Calculated properties

A neutral Cu vacancy (next to 4 Al, 6 Cu and 2 Ti) in TiCu2Al (space group P2/m) (36-atom cell) was studied in r2SCAN, where its average outward movement of the atoms coordinating the defect site equals 0.005 angstrom and its maximum atomic displacement in the host lattice equals 0.409 angstrom.
A neutral Ta vacancy in TaTi5C4Si2 (space group P-3m1) (48-atom cell) was studied in mBEEF, where its D(E) averaged from about 0.4 eV below to about 0.4 eV above EF equals 0.296 states/eV per atom.
Ru2CoCuAl4 (space group No. 99) was studied in PET-OMat-S (machine-learned potential), where its shear modulus (VRH average) equals 87.90 GPa, its Hill Young's modulus EH equals 223.1 GPa, its elastic tensor component C11 equals 243.0 GPa, its elastic tensor component C12 equals 121.2 GPa, its elastic tensor component C13 equals 115.0 GPa and its elastic tensor component C33 equals 258.7 GPa.
N substituting for C in Ti2TlC (space group P63/mmc) (1 in 8) was studied in PBEsol, where its D(E) averaged from about 0.4 eV below to about 0.4 eV above EF equals 0.368 states/eV per atom.